amorphous Ge40Si20S40 by hybrid DFT (HSE06) (remark: a learned potential made the glass) → calculated E_g (without band tails) 1.81 eV
amorphous Se0.476S0.204Ge0.19As0.13 by hybrid DFT (HSE06) (remark: a learned potential made the glass) → calculated E_g (without band tails) 2.49 eV
amorphous S0.672Ge0.18Se0.148 by hybrid DFT (HSE06) (remark: a learned potential made the glass) → calculated E_g (without band tails) 3.05 eV
amorphous Te0.599Ge0.27Se0.131 by r2SCAN+D3 (remark: a learned potential made the glass) → calculated E_g (without band tails) 0.97 eV
amorphous Ge21Se59.2Te19.8 by hybrid DFT (HSE06) (remark: a learned potential made the glass) → calculated E_g (without band tails) 2.04 eV
amorphous S0.82Ge0.18 by hybrid DFT (HSE06) (remark: a learned potential made the glass) → calculated E_g (without band tails) 3.22 eV
amorphous Te0.73Si0.15Ga0.12 by hybrid DFT (HSE06) (remark: a learned potential made the glass) → calculated E_g (without band tails) 1.35 eV
amorphous S0.54As0.22Ga0.15Ge0.09 by hybrid DFT (HSE06) (remark: a learned potential made the glass) → calculated E_g (without band tails) 2.56 eV
amorphous S0.56Ge0.29Ga0.15 by hybrid DFT (HSE06) (remark: a learned potential made the glass) → calculated E_g (without band tails) 2.63 eV
amorphous As42S58 by hybrid DFT (HSE06) (remark: a learned potential made the glass) → calculated E_g (without band tails) 2.68 eV
amorphous S0.79Ge0.21 by hybrid DFT (HSE06) (remark: a learned potential made the glass) → calculated E_g (without band tails) 3.20 eV
amorphous S0.45Ge0.4Ga0.15 by hybrid DFT (HSE06) (remark: a learned potential made the glass) → calculated E_g (without band tails) 2.03 eV
amorphous Te0.66Ge0.25As0.09 by hybrid DFT (HSE06) (remark: a learned potential made the glass) → calculated E_g (without band tails) 1.30 eV
amorphous As0.54S0.46 by hybrid DFT (HSE06) (remark: a learned potential made the glass) → calculated E_g (without band tails) 2.35 eV
amorphous Ge16Te84 by hybrid DFT (HSE06) (remark: a learned potential made the glass) → calculated E_g (without band tails) 1.18 eV
amorphous S0.545Sb0.24Ge0.115Ga0.1 by hybrid DFT (HSE06) (remark: a learned potential made the glass) → calculated E_g (without band tails) 2.18 eV